{"formula": "monoclinic InIrSr2O6", "sg": "C2/m", "xc": "r²SCAN", "formation energy [eV/atom]": -2.08}
{"formula": "SnTe", "sg": "P63/mmc", "xc": "LDA", "formation energy [eV/atom]": -0.17, "experiment": "SnTe (Fm-3m): formation enthalpy -60.7 kJ/mol, or -0.315 eV/atom (298 K)"}
{"formula": "cubic Y3SiN", "sg": "Pm-3m", "xc": "r²SCAN", "formation energy [eV/atom]": -1.08}
{"formula": "LiAg2F4", "sg": "Fd-3m", "xc": "r2SCAN+D3(BJ)", "remark": "doubtful: it includes the strain energy of another functional's geometry", "formation energy [eV/atom]": -1.65}
{"formula": "trigonal HfCdF6", "sg": "P3", "xc": "GGA-PBEsol", "formation energy [eV/atom]": -3.08}
{"formula": "rhombohedral InFe6Si", "sg": "R-3m", "case": "spins ferromagnetic", "xc": "r²SCAN", "remark": "doubtful: it includes the strain energy of another functional's geometry", "formation energy [eV/atom]": 0.04}
{"formula": "rhombohedral Sn2TiS3Se3", "sg": "R3", "xc": "rev-vdW-DF2", "formation energy [eV/atom]": -0.65}
{"formula": "Co2RhAl", "sg": "P4/mmm", "xc": "RPA@PBEsol", "remark": "doubtful: it includes the strain energy of another functional's geometry", "formation energy [eV/atom]": -0.29}
{"formula": "Zr5Se4", "sg": "I4/m", "xc": "HSE", "formation energy [eV/atom]": -1.28}
{"formula": "rhombohedral CoInF6", "sg": "R-3", "xc": "RPA@r2SCAN", "formation energy [eV/atom]": -2.34}
{"formula": "trigonal Sn2HfS4Se2", "sg": "P-3m1", "xc": "GGA-PBEsol", "remark": "doubtful: it includes the strain energy of another functional's geometry", "formation energy [eV/atom]": -0.79}
{"formula": "orthorhombic ZnMgCo4Zr2", "sg": "Amm2", "xc": "GGA-PBEsol", "formation energy [eV/atom]": -0.20}